Computed values

According to DFT-r2SCAN, wurtzite magnesium monoxide in P6_3mc, #186 (600 K) has a median free path (heat carriers) of 24 nm, a median speed (heat carriers) of 5.0 km/s and a median lifetime (heat carriers) of 4.2 ps.